Task: estimate the PBE0-D3(BJ)//ωB97X-D3(BJ) result for the gas-phase electron-impact dissociative ionization e + ZrCl3(NC4H8) → ZrCl3⁺ + NC4H8 + 2e (ligand: pyrrolidino) (remark: not checked against measurements).
Answer: 0 K thermochemical threshold energy 11.54 eV

Q: What does a collision-limit estimate on CCSD(T)//PBE0-D3(BJ) give for the gas-phase reaction BBr3(py) → BBr3 + pyridine (py: pyridine) (remark: not checked against measurements)?
A: The log₁₀ of the upper-bound high-pressure-limit rate coefficient in s⁻¹ at 200 °C is 4.9, the log₁₀ of the upper-bound high-pressure-limit rate coefficient in s⁻¹ at 300 °C is 7.3 and the log₁₀ of the upper-bound high-pressure-limit rate coefficient in s⁻¹ at 400 °C is 9.0.

Task: estimate the transition-state theory on r2SCAN+rVV10 result for one N2 molecule in amorphous SiBCN (hydrogen content 8 at.%, cell composition Si28B24N54C8H10) (at one cell's bottleneck, in a ring of 3 Si, 4 B, 1 C and 6 N atoms, centred 1.4 Å from the nearest atom of the undisturbed glass, closest contact N to H 1.91 Å) (remark: not checked against measurements; the glass is a bond-switching model; for the intact gas, which may also react with the glass; uncertain by an order of magnitude or more; a real film may be far more permeable).
Answer: log10 permeability coefficient (mol m⁻¹ s⁻¹ Pa⁻¹) for that cell at 25 °C, dilute gas -49.7, log10 permeability coefficient (mol m⁻¹ s⁻¹ Pa⁻¹) for that cell at 200 °C, dilute gas -37.0 and log10 permeability coefficient (mol m⁻¹ s⁻¹ Pa⁻¹) for that cell at 400 °C, dilute gas -30.6

Task: estimate the rev-vdW-DF2 result for the reaction NiO(acac)* → Ni(acac)* + O* on Ni(111) (acac: acetylacetonate) (remark: this method puts whole depositions too far uphill).
Answer: reaction energy at infinite separation of the adsorbed species 0.12 eV

Task: estimate the transition-state theory on ωB97M-V//r2SCAN+rVV10 result for trimethylaluminium adsorbed on a full inhibitor layer of (dimethylamino)trimethylsilane (bound by SiMe3(NMe2) + H* → SiC3H9* + C2H7N; 2.8 per nm²) on amorphous SiO2 with 4.1 OH per nm² (1.45 nm² cell, gas at 10 Pa) (remark: not checked against measurements; one patch of a glass that a learned potential made; the slab has a lower form; with estimated vibrations).
Answer: log10(equilibrium coverage) of the molecularly adsorbed species at 250 °C, as a fraction of sites and with reactions neglected -6.6

Task: estimate the r2SCAN result for cleavage fracture on (01-12) planes in silicon carbide (space group P6_3mc) (4H polytype, a cut that shares one atomic plane's atoms between the two sides, with C outermost on both sides).
Answer: constrained (uniaxial-strain) modulus M normal to the plane 485 GPa

Q: What does HSE06 on r2SCAN geometries give for an O atom (bonded to 1 In, 1 Ga and 2 Zn; 3.28 Å from the defect) at an O vacancy (charge 0; the missing O was bonded to 1 Ga and 2 Zn; nearest metals Ga at 1.4 Å, Zn at 1.6 Å, Zn at 2.4 Å, Zn at 3.2 Å and In at 3.5 Å) in a-InGaZnO4 at a low density of 5.24 g/cm³ (remark: such values missed their lab check; a learned potential made the glass)?
A: The C_Q(¹⁷O) is -2.81 MHz.

Task: estimate the PBEsol ΔSCF on r2SCAN+rVV10 geometries result for a surface Rh atom (bonded to 9 Rh, and to O of the adsorbate; 0.1 Å above the adsorbate-free surface's top heavy atom) beside intact adsorbed AlMe2(OiPr) on pristine Rh(111) (coverage 1.01 per nm²) (remark: its lab check passed, but had no case like this; partly dissociated, with a bond stretched by over 18%; at best metastable, as a reacted form is lower).
Answer: binding energy of the Rh 3d5/2 photoemission line (zero at the Fermi level, calibrated using one measured line) 307.15 eV and ΔBE(Rh 3d5/2) vs. the substrate peak -0.07 eV

Task: estimate the r2SCAN+rVV10 result for Ga-doped layered hexagonal Al0.67Sc0.33N (8.33% of cation sites, layers held flat) (stress-free, one quasi-random Al28Sc16Ga4N48 cell) (remark: not checked against measurements).
Answer: relative energy (wurtzite phase = 0) 94.4 meV per formula unit

Task: estimate the r2SCAN+rVV10 result for the reaction Ru(chd)(CO)3 → Ru(chd)(CO)2* + CO* (Ru(chd)(CO)3 = tricarbonyl(1,3-cyclohexadiene)ruthenium) at a full inhibitor layer of bis(dimethylamino)dimethylsilane (bound by SiMe2(NMe2)2 → SiC6H17N2* + ½ H2; 1.9 per nm²), less one molecule per cell, on bare Ru(0001) surface (1.57 nm² cell) (remark: not checked against measurements; an unconfirmed saddle).
Answer: transition-state energy relative to the separated reactants -3.83 eV, ΔE‡ (from the adsorbed state) 0.01 eV and change in transition-state energy due to the inhibitor (inhibited − uninhibited, most favorable site on each) 0.23 eV

Task: estimate the HSE06 on r2SCAN geometries result for an In atom (bonded to 6 O; 3.50 Å from the defect) at an O vacancy holding one H (charge +1; as H on metal; the missing O was bonded to 1 In, 1 Ga and 2 Zn; nearest metals In at 1.9 Å, Zn at 2.0 Å, Zn at 2.1 Å, Ga at 2.2 Å and Ga at 3.6 Å) in amorphous multicomponent oxide with In, Ga and Zn cations in a mole ratio of 2:1:1 (remark: such values missed their lab check, which had only other elements; a learned potential made the glass).
Answer: ¹¹⁵In C_Q -363 MHz

Task: estimate the r2SCAN-D4//PBE0-D3(BJ) result for the gas-phase reaction Pt(dmamp)2 → Pt(dmamp) + dmamp (dmamp: 1-dimethylamino-2-methyl-2-propoxo) (remark: not checked against measurements).
Answer: bond-breaking enthalpy at 298 K 488.5 kJ/mol

Q: What does harmonic transition-state theory on rev-vdW-DF2 give for the reaction OBO* → BO* + O* on Ir(211) (remark: this method missed its lab check on barriers; the barrier may be too low, as DFT didn't follow the whole path)?
A: The log10 of the rate constant of the forward reaction in s⁻¹ at 200 °C is 1.1, the log10 of the rate constant of the forward reaction in s⁻¹ at 300 °C is 3.1, the log10 of the rate constant of the forward reaction in s⁻¹ at 400 °C is 4.4 and the log10 of the reverse rate coefficient in s⁻¹ per surface site at 300 °C, for unit coverages of the reacting species is 5.3.

Task: estimate the scalar-relativistic LDA result for a neutral Na atom interacting with a neutral Si atom in vacuum (lowest electronic state found, spin-unrestricted) (remark: unlike r2SCAN's).
Answer: number of spin-up minus spin-down electrons with the atoms 1.2 Å apart 1 and number of spin-up minus spin-down electrons with the atoms 1.3 Å apart 1

Q: What does HSE06 at r2SCAN's lattice give for a H_i-F_O pair in zirconium orthosilicate (space group I4_1/amd) (charge -1, C1 symmetry, local vibrational mode: the 3rd highest of 4, a bend or wag of H across its bond to Si, in a phonon gap) (remark: its lab check passed, but had no case like this)?
A: The harmonic wavenumber ν̃ is 824 cm-1.

Q: What does rev-vdW-DF2 give for W_6 cluster on β-Si3N4(10-10) with 4.5 NH2 and 4.5 NH groups per nm² (lowest form found, unreacted with the surface) (remark: the same calculation in r2SCAN+rVV10 missed its lab check; rests on an intact structure that is metastable against reacting with the surface)?
A: The per-atom energy with the bulk metal as zero is 2.99 eV, the energy released per atom on forming the adsorbed cluster from free gas-phase atoms (positive if exothermic) is 5.74 eV, the energy to split into supported clusters of 4 and 2 atoms is 6.73 eV and the energy to split into supported clusters of 3 and 3 atoms is 7.05 eV.

Task: estimate the HSE06 result for a vacancy of O next to a vacancy of Ti in anatase TiO2 (space group I41/amd) (charge -1, spin 1/2, about Cs symmetry, nucleus: O with 3 Ti at 1.93 to 2.00 Å, 2.66 Å from the atom with the most spin, mean of 2 alike) (remark: this charge is never the stable one).
Answer: a_iso(¹⁷O) -10.7 MHz, ¹⁷O axial hyperfine parameter b with A∥ = a + 2b -7.12 MHz, eQV_zz/h at the ¹⁷O nucleus -1.22 MHz, η_EFG 0.34, N↑ − N↓ in the atom's Voronoi cell 0.040 electrons and Ns↑ − Ns↓ in the atom's PAW sphere 0.002 electrons

Q: What does HSE06 give for substitutional O at the N site in an amorphous SiO2 stack between TaN(001) electrodes with 4.0 extra O/nm² (3.5 Å inside the electrode from interface 2, at a site bonded to 6 Ta, 8.0×10¹³ per cm²) (remark: one site in one model; the defect moves or rebonds away from this site)?
A: The Bader charge of the O atom is -1.35 e.

Q: What does r2SCAN+rVV10 give for the reaction C6H5S* + H2 → PhSH + H* at a full inhibitor layer of benzenethiol (bound by PhSH + OH* → C6H5S* + H2O; 2.7 per nm²) on a-Al2O3 with an OH site density of 7.2 sites/nm² (1.11 nm² cell) (remark: one patch of a glass that a learned potential made; the reference surface relaxed to a lower form; the slab has a lower form)?
A: The length of the new H-Al bond in the product is 1.70 Å.

Q: What does LAK on r2SCAN geometries give for an In atom (bonded to 6 O; 3.82 Å from the defect) at interstitial H (charge +1; as a hydroxyl; nearest metals Ga at 2.4 Å, Zn at 2.7 Å, Zn at 2.8 Å, Zn at 2.9 Å and Ga at 3.0 Å) in amorphous multicomponent oxide with In, Ga and Zn cations in a mole ratio of 3:1:1 (remark: such values missed their lab check, which had only other elements; a learned potential made the glass)?
A: The ¹¹⁵In C_Q is 197 MHz.

Q: What does r2SCAN give for a Ga atom (neighbours O at 1.82, 1.85, 1.86 and 1.87 Å; nearest metal Ga at 3.05 Å; 4.58 Å from the defect) at an O vacancy (charge +1; the missing O was bonded to 3 Ga; nearest metals Ga at 1.8 Å, Ga at 2.0 Å, Ga at 2.5 Å, In at 3.4 Å and Ga at 3.9 Å) in amorphous In-Ga-O with In:Ga = 1:1 (remark: a learned potential made the glass; it may ionize in a larger cell; this form is never the stable one in HSE06)?
A: The Ns↑ − Ns↓ in the atom's PAW sphere is 0.007 electrons, the np↑ − np↓ within the atomic PAW sphere is 0.004 electrons and the d-projected spin population within the atomic PAW sphere is 0.001 electrons.

Task: estimate the PBEsol on r2SCAN+rVV10 geometries result for Si-doped 180° (100) domain wall (Si on the Zr site) in the polar orthorhombic Pca2_1 phase of ZrO2 (with the tetragonal pattern reversed and the polar layers in register, charge 0, defect at (0, 0, 0) of the non-polar parent's cell, one defect per 51 Å² of wall, wall moving with oxygen crossing the cation plane) (remark: not checked against measurements).
Answer: DW migration barrier, defect-free, same wall area 0.086 eV

Q: What does RPBE ΔSCF on r2SCAN+rVV10 geometries give for a surface Ru atom (bonded to 6 Al and 4 Ru, and to C of the adsorbate; 0.1 Å above the adsorbate-free surface's top heavy atom; one of 2 alike) beside intact adsorbed CoCp(CO)2 on bare (110) face of RuAl (coverage 1.00 per nm²) (remark: its lab check passed, but had no case like this)?
A: The ΔBE(Ru 3d5/2) vs. the substrate peak is 0.42 eV.

Task: estimate the HSE06 + transition-state theory with a kT/h prefactor result for an O vacancy near an interface of the HfO2/SiO2/Si(001) stack (0.4 Å into the amorphous SiO2 from interface 3, the second interface of SiO2 with HfO2, total charge +1, reaction: H in the O vacancy → the vacancy + H on a nearby anion) (remark: one path at one site in one model; not checked against measurements).
Answer: log₁₀ of the forward reaction rate (s⁻¹) including zero-point energy at 125 °C -11.4, log₁₀ of the forward reaction rate (s⁻¹) including zero-point energy at 400 °C -1.3, log10(k_rev/s⁻¹) with zero-point energy correction at 125 °C 2.6 and log10(k_rev/s⁻¹) with zero-point energy correction at 400 °C 7.0